Simulation summary

## orthorhombic ZnMg<sub>3</sub>O<sub>4</sub> (Pmmm, orthorhombic)
PBEsol results
calculated band gap: 2.90 eV

## rhombohedral CoNi<sub>3</sub>Nb<sub>2</sub> (R-3m, rhombohedral), pressure: 5 GPa
PBEsol results
density of states within about 0.2 eV of the Fermi energy: 1.519 states/eV per atom

## tetragonal ScFr<sub>3</sub>F<sub>6</sub> (I4/m, tetragonal)
PBEsol results
static dielectric constant κ: 11.1

## trigonal Pt<sub>5</sub>S<sub>3</sub>Se<sub>5</sub>Te<sub>2</sub> (P3m1, trigonal), -1% equibiaxial strain in (0001)
rVV10 results
lowest zone-centre optic mode frequency (negative when imaginary): 13.15 cm^-1

## hexagonal Nb<sub>5</sub>TaN<sub>6</sub> (P-62m, hexagonal)
r2SCAN results
a-axis lattice constant: 5.138 Å
length of lattice vector c: 5.588 Å
crystal density: 9.481 g/cm3
mean distance to the closest neighbouring atom: 2.201 Å

## hexagonal Sn<sub>5</sub>Mg (P-62m, hexagonal), uniaxial strain ε = +2.25% along [0001]
PBEsol results
a-axis lattice constant: 5.660 Å
length of lattice vector c: 5.540 Å
crystal density: 6.675 g/cm3
mean distance to the closest neighbouring atom: 3.242 Å
longest Sn–neighbour distance in the first coordination sphere: 3.360 Å
average strain perpendicular to the loading direction: -0.531 %

## rhombohedral Zn<sub>4</sub>MgSe<sub>3</sub>Te<sub>2</sub> (R3m, rhombohedral), -1% equibiaxial strain in (0001)
r2SCAN results
calculated E<sub>g</sub> (direct): 1.112 eV

## monoclinic Cd<sub>2</sub>MgCl<sub>6</sub> (C2/m, monoclinic)
HSE06+D3(BJ) results
average volume per atom: 23.5 Å3/atom

## trigonal Zn<sub>2</sub>Cd<sub>6</sub>SSe<sub>7</sub> (P3m1, trigonal), +1.5% equibiaxial strain in (0001)
MACE-MPA-0 (machine-learned potential) results
average volume per atom: 28.6 Å3/atom

## tetragonal ZnPt<sub>2</sub>Ir (P4/mmm, tetragonal)
PET-MAD-S 1.6 (machine-learned potential) results
average volume per atom: 14.6 Å3/atom

## LiBeAs (P4/nmm)
HSE06@PBE results
calculated E<sub>g</sub> (direct): 1.966 eV

## V2Al3 (C2/m), -1% uniaxial strain along [001]
PBEsol results
calculated band gap: 0.00 eV